Compound	System	Functional	Remark	Bader atomic charge of Hf [e]	Total Bader charge of the ligands [e]	Hf atom outward displacement [Å]	Minimum Hf-surface bond length [Å]	Number of surface bonds retained by the Hf atom
Cl-terminated m-HfO2(-111) (9.2 Cl nm⁻²)	top Hf atom (originally bonded to 4 O and 3 Cl) carrying 3 Me2amd (the surface has 3 Cl fewer; Me2amd = N,N'-dimethylacetamidinate), 1.31 nm² cell	r²SCAN+rVV10	includes the strain of a crowded layer	2.59	-1.79	3.97	2.71	2
HfF4(100) with one added HfF4 unit	added Hf atom (originally bonded to 6 F) carrying 3 Cl (the surface has 3 F fewer), 1.52 nm² cell	r²SCAN+rVV10	-	2.66	-1.80	0.19	2.05	3
amorphous HfF4	top Hf atom (originally bonded to 6 F) carrying 2 HCOO (the surface has 2 F fewer), 1.39 nm² cell	r²SCAN+rVV10	one site of one small amorphous model	2.85	-1.31	0.01	2.05	3
fluorinated monoclinic HfO2(-111), with 18.3 F per nm²	top Hf atom (originally bonded to already come out onto the surface, 6.3 Å from its site, and has 6 F) carrying 1 hfac (the surface has 1 F fewer), in a rebuilt form of the surface, 1.31 nm² cell	r²SCAN+rVV10	the surface has many rebuilt forms, and lower ones may exist; the surface is metastable, as it has a lower form	2.85	-0.61	-0.63	2.07	4